Ir8Ag [I4/mmm] | rSCAN | density of states within about 0.2 eV of the Fermi level 1.083 states/eV per atom
Cs<sub>4</sub>KCuO<sub>2</sub>Te [P4/mmm] | HSE06 | energy of formation -1.07 eV per atom
Ga3PAs2 [I-4m2] | LDA | computed smallest direct gap 0.646 eV
Zr3PtNiCuAl3 [P-6] | EAM (force field) | elastic constant C44 46.55 GPa | Poisson's ratio (Hill average) 0.417 | longitudinal speed of sound in a polycrystal 4.390 km/s | transverse speed of sound in a polycrystal 1.654 km/s | elastic Debye temperature 216.3 K
intermetallic Ti<sub>3</sub>Cu<sub>4</sub> [I4/mmm], uniaxial [110] strain of -1.5% | PBEsol | mean transverse strain 0.378 %
Bi2GeO5 [Cmc21], -3.6% uniaxial strain along [010] | r²SCAN (remark: doubtful) | hole mass (harmonic mean over directions) 1.674 m_e
lanthanum indium sulfide (La<sub>4</sub>In<sub>5</sub>S<sub>13</sub>) [Pbam] | M06-SX | computed band gap 0.00 eV
Bi<sub>2</sub>Si<sub>3</sub>O<sub>9</sub> [P6<sub>3</sub>/m] | TASK | mean electron mass 0.88 electron masses